Q: What does PBEsol give for a (100)-oriented orthorhombic Ga2BN3 surface in No. 44 (slab thickness = 8.8 Å)?
A: The EA is 3.46 eV.

Q: What does rVV10 give for Sr2ZnO2I2 in I4/mmm?
A: The bulk elastic modulus is 36 GPa.

Q: What does PBEsol+DMFT give for NiBiSe in P213?
A: The largest persistent d-electron local moment in the paramagnet is 0.125 Bohr magnetons, the maximum instantaneous local moment of a d shell is 1.005 Bohr magnetons and the quasiparticle mass renormalisation is 1.356.

Q: What does PBEsol give for orthorhombic Hf2MoPtSi2 in No. 26?
A: The mean density of states in a window of roughly ±0.4 eV centred on E_F is 0.680 states/eV per atom.

Q: What does r2SCAN give for Bi substituting for In in cubic indium disilicate in No. 227 (1 out of 8)?
A: The substitution energy E_sub is 2.29 eV.

Task: estimate the r2SCAN result for Mo substituting for vanadium in tetragonal VNi2Si3 in No. 115 (1 out of 4).
Answer: mean density of states in a window of roughly ±0.4 eV centred on E_F 0.588 states/eV per atom

Task: estimate the r2SCAN result for Na2Li2ZrSO3 in Cm.
Answer: heat of formation -2.30 eV atom⁻¹

Task: estimate the r2SCAN+D3(BJ) result for a sheet of Sb4S3Te3 in P2/m (1 layer).
Answer: cleaving energy 0.33 J/m2

Q: What does r2SCAN give for a (100)-oriented tetragonal V7Co surface in No. 139 (slab thickness = 6.2 Å)?
A: The surface energy is 2.87 J/m2.

Task: estimate the PBEsol result for a (101)-oriented tetragonal Hg2SiS4 surface in No. 121 (slab thickness = 5.0 Å).
Answer: surface energy 0.14 J/m2

Task: estimate the r2SCAN result for V substituting for Pt in PtTe in R-3m (1 in 14).
Answer: mean density of states in a window of roughly ±0.4 eV centred on E_F 0.459 states/eV per atom

Q: What does PBEsol give for a neutral vacancy on the O sublattice (site 1 of 7) in monoclinic sodium hexatitanate in No. 12 (42-site supercell, all Δμ = 0 relative to the elemental phases)?
A: The formation energy E_f is 5.80 eV.